Calculated properties

According to r2SCAN, Ag2ScSi2 [I4/mmm] (remark: without LO-TO splitting) has a top optical phonon of 534 cm⁻¹. At the r2SCAN level, Zn2GeTe4 [I-42m] (-0.75% uniaxial deformation along [100]) shows a theoretical smallest direct gap of 1.251 eV. At the r2SCAN level, K2CdF6 [Fm-3m] shows a lowest optical phonon at the zone centre (negative if imaginary) of 47.64 cm⁻¹. According to r²SCAN+D3(BJ), SiP [R-3m] (at 4.5 GPa) has a lowest optical phonon at the zone centre (negative if imaginary) of 114.8 cm⁻¹. According to HSE06, ZrHfCa2As4 [P2/m] has a lowest optical phonon at the zone centre (negative if imaginary) of 76.83 cm⁻¹. According to HSE06, L12 Co3Ti [Pm-3m] (remark: doubtful) has a net moment of 0.72 μB per atom. At the PBEsol level, LuLaS2 [P4/mmm] shows a lowest optical phonon at the zone centre (negative if imaginary) of 78.22 cm⁻¹, a resistivity from phonons at 300 K (in the basal plane) of 24.55 μΩ cm, a resistivity from phonons at 300 K (along c) of 22.45 μΩ cm, an electron-phonon coupling constant λ of 0.685 and an electrons' mean free path at 300 K of 4.697 nm. According to r2SCAN, CuPt-ordered AlGaAs2 (at 1.5 gigapascals) has a theoretical smallest direct gap of 1.444 eV.